DFT results

[transition-state theory with Eckart tunneling on CCSD(T)//ωB97X-D3(BJ)] the gas-phase abstraction AlF3 + SiCl3 → AlF2 + SiCl3F (remark: this method's rates of abstraction were about tenfold off measurements; a lower saddle may exist): log10 of the rate constant in cm³ molecule⁻¹ s⁻¹ (100 °C, high-pressure limit) = -18.6, log10 of the rate constant in cm³ molecule⁻¹ s⁻¹ (200 °C, high-pressure limit) = -17.7, log10 of the rate constant in cm³ molecule⁻¹ s⁻¹ (300 °C, high-pressure limit) = -17.2, log10 of the rate constant in cm³ molecule⁻¹ s⁻¹ (400 °C, high-pressure limit) = -16.7
[optB88-vdW//rev-vdW-DF2] an adlayer of atomic F on Si-terminated Mo3Si(110), 1.35 nm² cell (remark: not checked against measurements; the surface itself rearranges; may be far too high, as forms that rebuild the surface were set aside): mean formation energy per adsorbate (17.7 per nm², against F2(g)) = -3.66 eV, mean formation energy per adsorbate (19.2 per nm², against F2(g)) = -3.59 eV
[transition-state theory on r2SCAN+rVV10] bare (111) face of copper, HfCl4 adsorbed on a full inhibitor layer of 3-hexyne (bound by hexyne → C6H9* + ½ H2; 2.7 per nm²), less one molecule per cell,, 1.48 nm² cell (remark: not checked against measurements; with estimated vibrations): Arrhenius activation energy of molecular desorption (250 °C) = 1.51 eV, log10 of the prefactor of molecular desorption in s⁻¹ (250 °C) = 16.8, log10 of the rate constant of molecular desorption in s⁻¹ (150 °C) = -1.2, log10 of the rate constant of molecular desorption in s⁻¹ (250 °C) = 2.3, log10 of the rate constant of molecular desorption in s⁻¹ (350 °C) = 4.6
[ωB97M-V/SMD//B3LYP-D4 with 12 explicit outer waters] [Bi(H2O)8]3+ + C2H3O2- = [Bi(C2H3O2)(H2O)6]2+ + 2 H2O (aqueous), ligand, in any protonation state: acetate (remark: this method missed its lab check; the method's mean absolute error on like measurements is 1.8 log units; a structure keeps a stray imaginary mode): log10 of the binding constant at 25 °C = 4.3, standard Gibbs energy of reaction at 25 °C = -24.4 kJ/mol
[LAK + Boltzmann transport with a constant relaxation time] Ba1 Cu1 N1 (C2/c, monoclinic), r2SCAN structure, axes b < c < a (remark: the same calculation in r2SCAN missed its lab check on Hall coefficients for a constant mean free path; its Fermi surface is small, so slight doping could change this greatly; it has a gap, or nearly one, in some functional, so may be no metal; so anisotropic that a polycrystal's value can lie far from the mean): ordinary weak-field Hall coefficient at 295 K (negative if electron-like) (averaged over directions) = -4340 ×10⁻¹⁰ m³/C
[ωB97X-D3(BJ)] gaseous Ag(NH3)⁻, singlet, in loosely held pieces, anion of: amminesilver: Ag-N distance = 3.709 Å
[r²SCAN] amorphous In-Ga-O with In:Ga = 1:1, In atom (bonded to 4 O; to 5 O without the defect; 3.55 Å from the defect) at an O vacancy holding two H (charge +2; as one H on metal and a hydroxyl; the missing O was bonded to 1 In and 2 Ga; nearest metals Ga at 1.8 Å, Ga at 1.9 Å, In at 2.4 Å, Ga at 3.4 Å and In at 3.8 Å) (remark: not checked against measurements; a learned potential made the glass; without the cell's charged background, about 0.2 eV higher per unit of positive charge; with the core hole its sign may differ): initial-state In 1s binding-energy shift (relative to its element's mean in the defect-free film) = 0.55 eV, initial-state In 1s binding-energy shift (relative to the same atom without the defect) = 0.21 eV
[LAK on r2SCAN geometries] amorphous In-Zn-O with In:Zn = 1:1, In atom (bonded to 5 O; 3.91 Å from the defect) at an O vacancy holding two H (charge 0; as two H on metals; the missing O was bonded to 2 In and 1 Zn; nearest metals Zn at 1.9 Å, In at 2.0 Å, In at 2.1 Å, In at 3.1 Å and In at 3.4 Å) (remark: such values missed their lab check, which had only other elements; a learned potential made the glass; includes a lasting rearrangement of the glass): quadrupole coupling C_Q of ¹¹⁵In = -208 MHz
[r2SCAN+rVV10 on rescaled rev-vdW-DF2 geometries] (112) slab of tetragonal MoSi2 with one O atom substituted at the Mo site 1.1 Å below its Si-terminated surface, O relaxes off the site (remark: the same calculation in rev-vdW-DF2 missed its lab check on pure metals; metastable, as the impurity lies over 1 eV lower away from the site): substitution energy (O taken from gaseous H2O minus H2, Mo returned to solid Mo) = 3.06 eV, segregation energy (from the like site 5.0 Å deep, negative if this site is favored) = -0.98 eV
[HSE06 on r2SCAN geometries] In-Ga-Zn oxide (amorphous, 3:1:1 metal atomic ratio), O atom (bonded to 4 In; 3.55 Å from the defect) at interstitial H (charge +1; as a hydroxyl; nearest metals In at 2.6 Å, In at 2.6 Å, In at 2.8 Å, In at 2.9 Å and In at 3.1 Å) (remark: such values missed their lab check; a learned potential made the glass): quadrupole coupling C_Q of ¹⁷O = -3.16 MHz
[rev-vdW-DF2//r2SCAN+rVV10] rearranged configuration of clean monoclinic HfO2(001) after HCl adsorption at 5.7 molecules/nm², removal of one surface atom as HfCl4(g), 1.05 nm² cell (remark: not checked against measurements; a rebuilt layer, which a real surface needn't reach; an upper bound): removal energy (at the easiest site found, with any ligands taken from the surface) = 3.61 eV
[harmonic transition-state theory on r2SCAN+rVV10//rev-vdW-DF2] reaction C2* → 2 C* on Si-terminated ZrSi2(021) (axes c < a < b) (remark: the same calculation in rev-vdW-DF2 missed its lab check on barriers; a much lower path may exist): log10 of the forward rate constant in s⁻¹ (200 °C) = -11.6, log10 of the forward rate constant in s⁻¹ (300 °C) = -7.3, log10 of the forward rate constant in s⁻¹ (400 °C) = -4.3, log10 of the backward rate constant in s⁻¹ (300 °C, per site at unit coverages) = -12.6